Computed values

IrSbTe in P2₁3 by HSE06, with r2SCAN's spin-orbit correction → calculated band-gap energy (Eg) in the PV cell 1.20 eV
Yb2S3 in Ia-3 by HSE06 hybrid DFT → calculated smallest direct band-gap energy Eg,dir 2.05 eV